DFT results

[HSE] beta-Si3N4 (P63/m), Ge on N's site, charge 0, spin 1/2, on the N site with 3 Si at a mean 1.73 Å, about C3h symmetry, nucleus: N with 3 Si at 1.76 Å, 2.84 Å from the atom with the most spin, mean of 2 alike (remark: this charge is never the stable one): nitrogen-14 hyperfine interaction tensor eigenvalue closest to zero = 17.7 MHz, ¹⁴N A-tensor eigenvalue of intermediate magnitude = 17.7 MHz, A(¹⁴N) principal value (largest in magnitude) = 31.6 MHz, part of the ¹⁴N hyperfine constant a_iso due to core-electron spin polarization = -4.34 MHz